DFT results

HfO2(-111) (monoclinic, hydroxylated, terminal OH 2.3/nm², bridging OH 2.3/nm²), band of the torsion of OH bonded to Hf (mixed with the Hf-O stretch of OH bonded to Hf; one mode per cell) at the reacting site before the step OH* + MeSO3H → O3SMe* + H2O, lateral cell size 1.3 nm²
functional: r2SCAN+rVV10
portion of the band attributable to the stated motion: 62 %

(2×2)-O/Ir(111), 0.25 ML in fcc hollow sites, band of the rock of CH2 bonded to C and Ir (mixed with the skeletal bend at C bonded to three C and Pt; one mode per cell) at the reacting site after the step Pt(MeCp)Me3 → C9H15Pt* + H* (Pt(MeCp)Me3 dissociates at a C-H bond of the ring's methyl), lateral cell size 1.0 nm²
functional: r2SCAN+rVV10
remark: the product may have lower forms; less sure, as it couples to atoms that were held
portion of the band attributable to the stated motion: 35 %

α-cristobalite SiO2(101) with a single-silanol density of 4.9 nm⁻², band of the torsion of OH bonded to Si (one mode per cell) at the reacting site after the step Hf-O-H* + HfCl4 → Hf-O-HfCl3* + HCl (earlier: HfCl4 binds at O-H and loses Cl as HCl, then H2O replaces the grafted group's Cl with OH, releasing HCl (three times)), lateral cell size 1.6 nm²
functional: r2SCAN+rVV10
remark: the product may have lower forms; less sure, as it couples to atoms that were held
portion of the band attributable to the stated motion: 49 %

(0001) surface of β-Si3N4 bearing 6.0 OH and 6.0 NH per square nanometer, band of the bend of NH bonded to two Si (mixed with the torsion of OH bonded to Si; the lower in wavenumber of 2 such; 2 modes per cell) at the reacting site before the step O-H* + HfCl4 → O-HfCl3* + HCl, lateral cell size 1.5 nm²
functional: r2SCAN+rVV10
portion of the band attributable to the stated motion: 72 %